According to PBEsol, the point defect Se_{S} in magnesium scandium sulfide MgSc₃S (Pm3̄m) (25% Se-doped) has a density of states within about 0.4 eV of the Fermi level of 0.899 states/eV per atom.